Compound & System & Theory & Remark & ⁷¹Ga quadrupolar coupling constant C_Q [MHz] \\
\hline
amorphous InGaZnO4 of low density (4.75 g/cm³) & Ga atom (bonded to 4 O at 1.77 to 1.91 Å), defect-free, quenched sample 4 & LAK on r2SCAN geometries & such values missed their lab check; a learned potential made the glass & -25.0 \\